We ran GGA-PBEsol on YScIn2N4 (R-3m) (-4.5% uniaxial strain along [11-20]) (remark: without LO-TO splitting) and found that its highest Γ-point phonon frequency is 605 1/cm.